First-principles data

NiRuSc₂(110) (Fm-3m), 8.9 Å thin film | HSE06 | calculated bandgap: 0.0 eV
Pd₃NbZr₄(110) (P4/mmm), 7.2 Å thin film | HSEsol | calculated bandgap: 0.0 eV
PtAu5 (Cmmm), (010) surface, 6.0 Å film | HSE03 | calculated bandgap: 0.0 eV
VPt8, (110) film, about 12 Å thick, with Au for the outermost Pt | PBEsol | calculated bandgap: 0.0 eV
CoAgCs₂I₄Cl₂ (C2/m) | PBEsol | calculated bandgap: 0.4 eV
TcV(110) (Pm-3m), 8.5 Å thin film | HSE12s | calculated bandgap: 0.0 eV
Sc4RhPd3 (P4/mmm), (110) surface, 6.8 Å film | HSE06 | calculated bandgap: 0.0 eV
AlCu₅Pt₆(010) (Cmmm), 11.7 Å thin film | r2SCAN | calculated bandgap: 0.0 eV
AlKSeTe (I2₁2₁2₁) | r2SCAN | calculated bandgap: 3.1 eV
CuAg₂Au₅ (I4/mmm) | HISS | calculated bandgap: 0.0 eV
Mn₂WSi (Cmmm) | HSE06 | calculated bandgap: 0.0 eV
ZrCu₃LiTe₄ (P-43m) | rSCAN | calculated bandgap: 1.6 eV
Mo₆W₃Nb₂ (C2/m) | r2SCAN | calculated bandgap: 0.0 eV
Al5P4Sb (Cm), (010) surface, 5.9 Å film | HSE12s | calculated bandgap: 0.9 eV
UKF₆ (R-3) | HSE06 | calculated bandgap: 4.3 eV
Ta3TiC4 (R-3m) | HISS | calculated bandgap: 0.0 eV
Sn3Se4 (C2/m), (001) surface, 12.4 Å film | HISS | calculated bandgap: 0.3 eV
FeCuSb, slab cut parallel to the (100) plane, ≈8-Å-thick layer | r2SCAN | calculated bandgap: 0.0 eV
FrNa2P (Pmmn), (100) surface, 9.9 Å film | r2SCAN+D4 | calculated bandgap: 0.4 eV
ZnAuPdMg(110) (F-43m), 13.3 Å thin film | HSEsol | calculated bandgap: 0.0 eV
Ga₂NiCa(001) (Cmcm), 10.3 Å thin film | HSE06 | calculated bandgap: 0.0 eV
Ca2Ti2S3O3 (Fmm2) | BEEF-vdW | calculated bandgap: 0.7 eV
Zn₃PdY₃Si₂ (P-62m) | PBEsol | calculated bandgap: 0.0 eV
W₂V₂B₃C (Cm) | SCAN | calculated bandgap: 0.0 eV
Ru₂TiSi, slab cut parallel to the (110) plane, approximately 15 Å thick, with Sn on the outermost Si sites | WC | calculated bandgap: 0.0 eV
W₂Nb₄TaZrS₁₆ (Amm2) | GFN1-xTB (tight binding) | calculated bandgap: 0.0 eV
Cu₃Ag₂F₈(110) (C2/m), 10.2 Å thin film | PBEsol+U | calculated bandgap: 1.4 eV
MgZn3O4, (100) film, about 11 Å thick, with Sn for the outermost Zn | HSE12 | calculated bandgap: 2.6 eV
CdAg₂SiS₂Se₂(110) (Fmm2), 8.5 Å thin film | HSE06 | calculated bandgap: 1.1 eV
Pb6S5 (C2/m), (110) surface, 11.8 Å film | HSE03 | calculated bandgap: 0.0 eV
TaVWSi6 (Fmm2) | rMS-RPBEl | calculated bandgap: 0.0 eV
ZnNi₂Mn(110) (Fm-3m), 6.0 Å thin film | PBEsol+DMFT | calculated bandgap: 0.0 eV